We ran r²SCAN+rVV10 on a surface Ge atom (bonded to 3 Si, and to Si of the adsorbate; 0.4 Å below the adsorbate-free surface's top heavy atom) beside reacted SiMe2(NMe2)2 (split into C4H12NSi (on Ge and Si) and C2H6N (on Si)) on pristine Si0.5Ge0.5(100) with buckled dimers in a p(2×2) arrangement (at a coverage of 0.82/nm²) (remark: one random arrangement of the alloy; other products may be lower) and found that its minimum bond distance r_min(Ge–Si) is 2.40 Å, its largest bonded Ge–Si distance is 2.46 Å and its Ge–Si bond length to the adsorbate is 2.42 Å.